HgGa4Sb4Te in R3m / r2SCAN+rVV10 / shortest Ga–Te distance 2.62 Å / shortest Ga–Sb distance 2.65 Å / shortest Hg–Sb distance 2.71 Å
Pb2MgUO6 in P21/c / DFT (r2SCAN) / shortest U–O distance 2.04 Å / shortest Mg–O distance 2.11 Å / shortest Pb–O distance 2.45 Å
SrMg2 in Imma / DFT (r2SCAN) / nearest-neighbour spacing d(Mg–Mg) 3.07 Å / shortest Sr–Mg distance 3.64 Å
Cu2AuF6 in P-1 / DFT (r2SCAN) / shortest Cu–F distance 1.90 Å / shortest Au–F distance 1.99 Å
Sc2WH6 in Fm-3m / DFT (r2SCAN) / shortest W–H distance 1.80 Å / shortest Sc–H distance 2.41 Å
SrLaCuTe3 in P21/m / r2SCAN+rVV10 / shortest Cu–Te distance 2.64 Å / shortest La–Te distance 3.13 Å / shortest Sr–Te distance 3.35 Å
NbMn3Pd12 in P4/mmm / DFT (r2SCAN) / shortest Mn–Pd distance 2.73 Å / shortest Nb–Pd distance 2.75 Å / nearest-neighbour spacing d(Pd–Pd) 2.75 Å
SrPd2Bi in R-3m / r2SCAN+rVV10 / shortest Pd–Bi distance 2.77 Å / shortest Sr–Pd distance 3.05 Å
FeCoPt3 in P21/m / DFT (r2SCAN) / shortest Co–Pt distance 2.59 Å / shortest Fe–Pt distance 2.66 Å
Ba2Sr5Au4 in C2/m / DFT (r2SCAN) / shortest Sr–Au distance 3.18 Å / shortest Ba–Au distance 3.34 Å
Sr2ZnGe2 in C2/m / DFT (r2SCAN) / shortest Zn–Ge distance 2.62 Å / nearest-neighbour spacing d(Ge–Ge) 2.68 Å / shortest Sr–Ge distance 3.19 Å
Sr2Zn4Ga3Ge in P-4m2 / DFT (r2SCAN) / shortest Zn–Ga distance 2.53 Å / shortest Zn–Ge distance 2.61 Å / shortest Sr–Zn distance 3.31 Å
NpO2Br in P21/m / r2SCAN+rVV10 / shortest Np–O distance 2.02 Å / shortest Np–Br distance 2.93 Å
Nb5AlSn2 in I4/mcm / DFT (r2SCAN) / nearest-neighbour spacing d(Al–Al) 2.58 Å / nearest-neighbour spacing d(Nb–Nb) 2.58 Å / shortest Nb–Al distance 2.77 Å / shortest Nb–Sn distance 2.83 Å
Li2MgSnS4 in I-4 / DFT (r2SCAN) / shortest Sn–S distance 2.41 Å / shortest Li–S distance 2.43 Å / shortest Mg–S distance 2.45 Å
SrLaCuSi3 in Fmmm / DFT (r2SCAN) / shortest Cu–Si distance 2.31 Å / shortest La–Si distance 3.25 Å / shortest Sr–Si distance 3.29 Å